Formula & Space group & System & Method & Result \\
\hline
MoP & P-6m2, No. 187 & +0.5% biaxial strain parallel to (0001) & MS2 & mean density of states in a window of roughly ±0.2 eV centred on EF 0.399 states/eV per atom; avg. Fermi velocity vF 6.058 10⁵ m/s; energy difference ΔE with respect to the unstrained lattice 0.864 meV/atom; mean biaxial stress (tension positive) 1.883 GPa \\
Zr3B4 & Immm & - & HSE06 & mean density of states in a window of roughly ±0.2 eV centred on EF 0.330 states/eV per atom; G_Hill 189.4 GPa; Hill Young's modulus EH 436.2 GPa; Poisson's ratio from the Hill-averaged bulk and shear moduli 0.152; longitudinal wave velocity of the polycrystalline aggregate 8.584 km s⁻¹; speed of sound (shear waves, polycrystal) 5.500 km s⁻¹ \\
Mo2P3 & P-6m2, No. 187 & +0.75% biaxial strain parallel to (0001) & OFR2 & mean density of states in a window of roughly ±0.2 eV centred on EF 0.213 states/eV per atom; energy difference ΔE with respect to the unstrained lattice 1.463 meV/atom; mean biaxial stress (tension positive) 2.004 GPa \\
AlB2-type TiB2 & - & -2.25% [11-20] uniaxial strain & PBEsol & mean density of states in a window of roughly ±0.2 eV centred on EF 0.129 states/eV per atom; energy difference ΔE with respect to the unstrained lattice 8.951 meV/atom; uniaxial stress σ (positive in tension) -15.38 GPa \\
SnGe7C2 & I-4m2, No. 119 & -1% biaxial strain parallel to (100) & GFN1-xTB (tight binding) & mean density of states in a window of roughly ±0.2 eV centred on EF 0.186 states/eV per atom; energy difference ΔE with respect to the unstrained lattice -0.135 meV/atom; mean biaxial stress (tension positive) -0.408 GPa \\
LiMoOsGa & F-43m, No. 216 & - & mBEEF & mean density of states in a window of roughly ±0.2 eV centred on EF 0.100 states/eV per atom \\
Ti2Bi & I4/mmm, No. 139 & - & r2SCAN & mean density of states in a window of roughly ±0.2 eV centred on EF 1.049 states/eV per atom \\
CaRuGa2 & P4/mmm, No. 123 & - & optB88-vdW & mean density of states in a window of roughly ±0.2 eV centred on EF 0.337 states/eV per atom; avg. Fermi velocity vF 5.021 10⁵ m/s \\
AlB4As5 & R3m, No. 160 & - & PBEsol & mean density of states in a window of roughly ±0.2 eV centred on EF 0.102 states/eV per atom; G_Hill 73.53 GPa; Hill Young's modulus EH 181.6 GPa; C11 220.6 GPa; C12 40.40 GPa; C13 58.72 GPa \\
TaCu2 & I4/mmm, No. 139 & - & HSE06 & mean density of states in a window of roughly ±0.2 eV centred on EF 0.698 states/eV per atom; avg. Fermi velocity vF 5.812 10⁵ m/s \\
WMoSi2C4 & P3m1, No. 156 & +2% [0001] uniaxial strain & r2SCAN & mean density of states in a window of roughly ±0.2 eV centred on EF 0.397 states/eV per atom; energy difference ΔE with respect to the unstrained lattice 6.020 meV/atom; uniaxial stress σ (positive in tension) 8.392 GPa \\
YIn & Pm-3m, No. 221 & lattice parameters set to YAg values & r2SCAN & mean density of states in a window of roughly ±0.2 eV centred on EF 0.366 states/eV per atom; avg. Fermi velocity vF 4.181 10⁵ m/s; Drude plasma energy ħω_p averaged over directions 3.281 eV; directionally averaged resistivity–mean free path product 29.32 10⁻¹⁶ Ω m² \\
Mg2SbH & P4/nmm, No. 129 & - & WC & mean density of states in a window of roughly ±0.2 eV centred on EF 0.100 states/eV per atom \\
SnHf3CGe3 & P3m1, No. 156 & lattice parameters set to SnPb3CGe3 values & HSE06 & mean density of states in a window of roughly ±0.2 eV centred on EF 0.159 states/eV per atom \\
LaSc2Zn & P4/mmm & - & HSE06 & mean density of states in a window of roughly ±0.2 eV centred on EF 0.671 states/eV per atom \\
HfNbBN & R3m, No. 160 & lattice parameters set to HfNbCN values & PBEsol & mean density of states in a window of roughly ±0.2 eV centred on EF 0.354 states/eV per atom; avg. Fermi velocity vF 5.627 10⁵ m/s; Drude plasma energy ħω_p averaged over directions 5.404 eV; bare in-plane plasma frequency ωp,ab 5.336 eV; Drude plasma energy ħω_p along the c axis 5.538 eV; directionally averaged resistivity–mean free path product 10.22 10⁻¹⁶ Ω m² \\
BaCa2Y & P4/mmm, No. 123 & - & r²SCAN+SOC & mean density of states in a window of roughly ±0.2 eV centred on EF 1.325 states/eV per atom; avg. Fermi velocity vF 1.740 10⁵ m/s \\
Pd5AlGe & P4/mmm, No. 123 & - & PBEsol & mean density of states in a window of roughly ±0.2 eV centred on EF 0.353 states/eV per atom; G_Hill 66.92 GPa; Hill Young's modulus EH 178.6 GPa; C11 242.1 GPa; C12 143.7 GPa; C13 152.6 GPa \\
Cu2CdPbS2Se2 & C2, No. 5 & +1.2% shear deformation between [010] and [100] & PBEsol & mean density of states in a window of roughly ±0.2 eV centred on EF 0.262 states/eV per atom; energy difference ΔE with respect to the unstrained lattice 0.276 meV/atom; stress in shear 0.320 GPa \\
WHfS4 & P-6m2, No. 187 & - & TASK & mean density of states in a window of roughly ±0.2 eV centred on EF 0.172 states/eV per atom \\
LaZrNi2Ge2 & P-3m1 & - & r2SCAN & mean density of states in a window of roughly ±0.2 eV centred on EF 0.516 states/eV per atom; Drude plasma energy ħω_p averaged over directions 3.456 eV; bare in-plane plasma frequency ωp,ab 3.451 eV; Drude plasma energy ħω_p along the c axis 3.465 eV; directionally averaged resistivity–mean free path product 19.04 10⁻¹⁶ Ω m²; resistivity–mean free path product in the basal plane 19.74 10⁻¹⁶ Ω m² \\
BaPt2Zn2 & I4/mmm, No. 139 & +3.38% shear deformation between [100] and [001] & OFR2 & mean density of states in a window of roughly ±0.2 eV centred on EF 0.367 states/eV per atom \\
Ta3Rh5 & Cmmm & -1.6% biaxial strain in the (001) plane & WC & mean density of states in a window of roughly ±0.2 eV centred on EF 0.817 states/eV per atom \\
CaIrMnSi2 & I-4m2, No. 119 & - & HSE06 & mean density of states in a window of roughly ±0.2 eV centred on EF 0.340 states/eV per atom; spin polarization P close to the Fermi level 16.80 %; G_Hill 70.03 GPa; Hill Young's modulus EH 167.2 GPa; C11 149.6 GPa; C12 30.21 GPa \\
NiRh5 & P-6m2, No. 187 & - & PBEsol & mean density of states in a window of roughly ±0.2 eV centred on EF 1.719 states/eV per atom; spin polarization P close to the Fermi level -2.05 %; G_Hill 110.3 GPa; Hill Young's modulus EH 292.0 GPa; C11 459.8 GPa; C12 179.9 GPa \\
In3Te4 & R-3m & -1.5% uniaxial strain along [1-100] & LDA & mean density of states in a window of roughly ±0.2 eV centred on EF 0.238 states/eV per atom; energy difference ΔE with respect to the unstrained lattice 1.229 meV/atom; uniaxial stress σ (positive in tension) -0.908 GPa \\
Ti3C2N & P-3m1, No. 164 & - & AM05 & mean density of states in a window of roughly ±0.2 eV centred on EF 0.236 states/eV per atom \\
Sc3Zr & Cmmm & - & BLYP & mean density of states in a window of roughly ±0.2 eV centred on EF 1.736 states/eV per atom; avg. Fermi velocity vF 2.077 10⁵ m/s \\
ZrNi6Al & P4/mmm, No. 123 & -3% biaxial strain parallel to (110) & PBEsol & mean density of states in a window of roughly ±0.2 eV centred on EF 0.672 states/eV per atom; energy difference ΔE with respect to the unstrained lattice 23.56 meV/atom; mean biaxial stress (tension positive) -10.88 GPa \\
SnSiGe2 & Fmm2, No. 42 & +4.5% biaxial strain parallel to (010) & PBEsol+SOC & mean density of states in a window of roughly ±0.2 eV centred on EF 0.105 states/eV per atom \\
Sc2AgGa & Fm-3m & - & PBEsol & mean density of states in a window of roughly ±0.2 eV centred on EF 0.838 states/eV per atom; avg. Fermi velocity vF 2.582 10⁵ m/s \\
Zr2Ni2Sn & Cmmm, No. 65 & - & r2SCAN & mean density of states in a window of roughly ±0.2 eV centred on EF 0.578 states/eV per atom; G_Hill 61.15 GPa; Hill Young's modulus EH 158.3 GPa; Poisson's ratio from the Hill-averaged bulk and shear moduli 0.295; longitudinal wave velocity of the polycrystalline aggregate 5.151 km s⁻¹; speed of sound (shear waves, polycrystal) 2.779 km s⁻¹ \\